crystal, space group, case, theory, remark, result
ZrPtAs2Cl2, P2/m, at 6 GPa, DFT-PBE, -, density of states within about 0.2 eV of the Fermi energy 0.349 states/eV per atom
SnNiCu2, Amm2, uniaxially strained by +1.5% along [100], DFT-PBEsol, -, density of states within about 0.2 eV of the Fermi energy 0.426 states/eV per atom; strain energy per atom 1.570 meV per atom; applied uniaxial stress (σ > 0 for tension) 2.591 GPa
CsCl-type FeSi, -, -, DFT (LDA), doubtful, density of states within about 0.2 eV of the Fermi energy 0.223 states/eV per atom
rock-salt YBi, Fm-3m, -, r²SCAN+SOC, -, density of states within about 0.2 eV of the Fermi energy 0.139 states/eV per atom; G_Hill 35.92 GPa; VRH-averaged elastic modulus E 89.52 GPa; elastic stiffness coefficient c11 138.1 GPa; elastic stiffness coefficient c12 19.14 GPa; elastic stiffness coefficient c44 25.31 GPa
TaC, P63/mmc, starting prototype: wurtzite, DFT-PBE, -, density of states within about 0.2 eV of the Fermi energy 0.433 states/eV per atom
NbSiC2, R3m, -, DFT-PBE, -, density of states within about 0.2 eV of the Fermi energy 0.467 states/eV per atom; average Fermi velocity 3.311 10⁵ m/s
PtWO4, Cmmm, -, PW91, -, density of states within about 0.2 eV of the Fermi energy 0.394 states/eV per atom
MoTi, C2/m, -, DFT-r2SCAN, -, density of states within about 0.2 eV of the Fermi energy 1.064 states/eV per atom; average Fermi velocity 3.598 10⁵ m/s